Ba2RhPd [P-3m1], (20-21) surface / r2SCAN / work function φ: 2.06 eV
CuPt4(101) [No. 87] / r2SCAN / work function φ: 5.32 eV
ThRbS2(10-11) [No. 166] / r2SCAN / work function φ: 1.55 eV
Ir4Fe2MgSc(111) [No. 123] / r2SCAN / work function φ: 4.11 eV
Os4Ta3Li(0001) [No. 166] / r2SCAN / work function φ: 4.00 eV
YGe4(0001) [No. 164] / r2SCAN / work function φ: 5.52 eV
CuPt2(102) [No. 62] / r2SCAN+rVV10 / work function φ: 5.35 eV
Al2TmGe2(01-12) [No. 164] / r2SCAN / work function φ: 4.21 eV
Zr4C2ON(0001) [No. 166] / r2SCAN / work function φ: 4.15 eV
AlTi3N(130) [No. 63] / r2SCAN / work function φ: 3.94 eV
Al4Pt3Mg(10-14) [No. 166] / r2SCAN / work function φ: 4.04 eV
NiTiScSi2(121) [No. 59], spin polarization neglected / r2SCAN / work function φ: 4.06 eV